First-principles data

We ran r²SCAN molecular dynamics on the recoil ejection of SiH from the surface of Si(111) with one chemisorbed hydrogen atom on every atop site (kick 25° from the outward normal at a random open azimuth to the group SiH as a whole, which has 3 Si-Si bonds to the surface and whose Si lies 1.50 Å below the highest atom, 1.15 nm² cell at 0 K, one trajectory after a recoil of 10.03 eV) and found that its atomic-sphere magnetic moment of the SiH group at t = 7.88 fs is 0.00 Bohr magnetons, its atomic-sphere magnetic moment of the SiH group at t = 15.02 fs is 0.00 Bohr magnetons, its atomic-sphere magnetic moment of the SiH group at t = 24.85 fs is 0.07 Bohr magnetons, its atomic-sphere magnetic moment of the SiH group at t = 37.5 fs is 0.03 Bohr magnetons, its atomic-sphere magnetic moment of the SiH group at t = 52.21 fs is 0.06 Bohr magnetons and its atomic-sphere magnetic moment of the SiH group at t = 71.81 fs is 0.23 Bohr magnetons.